First-principles data

## Ba3Au2In4(100) surface [C2/m, #12], top layer Au, then In and, on the other side, top layer Ba, then 2 In
r²SCAN results
average surface formation energy: 0.62 J/m²
mean surface stress (f_xx + f_yy)/2 (tension positive): -0.1 N/m

## Ti3N(0001) surface [R-3c, #167], top layer N, then 3 Ti and, on the other side, top layer 3 Ti, then N
r²SCAN results
average surface formation energy: 2.70 J/m²
mean surface stress (f_xx + f_yy)/2 (tension positive): 1.0 N/m